Calculated properties

formula; symmetry; case; functional; lowest optical-branch frequency at the BZ center (negative for an imaginary mode) [cm⁻¹]
Ag2ZnSiS4; I-42m; -; DFT (PBEsol); 50.23
BeBa2N2; I4/mmm, no. 139; uniaxial [100] strain of +1.5%, laterally clamped; DFT (r2SCAN); 73.27